First-principles data

CdZn7Se2Te6 (Pmm2), -1.6% biaxial strain in the (010) plane
functional: DFT-PBEsol
remark: without LO-TO splitting
ω_max(Γ): 208 cm^-1

AgZn2I5 (P1), at 4.5 GPa
functional: DFT-PBEsol
remark: without LO-TO splitting
ω_max(Γ): 215 cm^-1

Ta-Mo compound Ta₅Mo₂ (I4/mmm)
functional: DFT-r2SCAN
remark: without LO-TO splitting
ω_max(Γ): 233 cm^-1

BaRu2C2 (I4/mmm)
functional: DFT-r2SCAN
remark: without LO-TO splitting
ω_max(Γ): 521 cm^-1

Hf2SSe2Te (P3m1)
functional: optB88-vdW
remark: without LO-TO splitting
ω_max(Γ): 288 cm^-1

Sr₂Ba₂P₂O (I4/mmm), -1% biaxial strain in the (001) plane
functional: DFT-HSE06
remark: without LO-TO splitting
ω_max(Γ): 357 cm^-1

Al₂B₂AsBi₃ (C2)
functional: DFT-PBEsol
remark: without LO-TO splitting
ω_max(Γ): 553 cm^-1

GaIn₃P₃Sb (R3m), -1.5% uniaxial strain along [1-100]
functional: DFT-r2SCAN
remark: without LO-TO splitting
ω_max(Γ): 354 cm^-1